DFT results

We ran DFT (PBEsol) on H solute at the Σ = 7 (111) twist boundary in face-centred cubic Cu (0.86 solute atoms per nm²) (remark: the same calculation in r2SCAN missed its lab check) and found that its E_seg at the most stable site (reference: most stable site in bulk Cu, negative = bound) is -0.16 eV.